formula, symmetry, method, ΔH_f [eV/atom]
RbZnInO3, "P21/m, monoclinic", r2SCAN, -1.61
C6H18HgMnN4Sb2Se5, "P-1, triclinic", r2SCAN+rVV10, -0.24
Cd4Be3Si3O12Se, "P-43n, cubic", r2SCAN, -2.42
CuZnP2O7, P-1, r2SCAN, -1.99
Sr2Au4ZnGa3, "P-4m2, tetragonal", r2SCAN, -0.62
Nb4CuP, "P4/mcc, tetragonal", r2SCAN, -0.40
Zr2NbS6, C2/m, r2SCAN+rVV10, -1.55
Ba2Pd2Ge, "Fdd2, orthorhombic", r2SCAN, -0.71
NbWMo, C2/m, r2SCAN, -0.07
Co3GaSn5, "C2/m, monoclinic", r2SCAN, 0.08
KNaMnH9, "Pnma, orthorhombic", r2SCAN, -0.17
Ti2IrSi2, "P4/mbm, tetragonal", r2SCAN, -0.96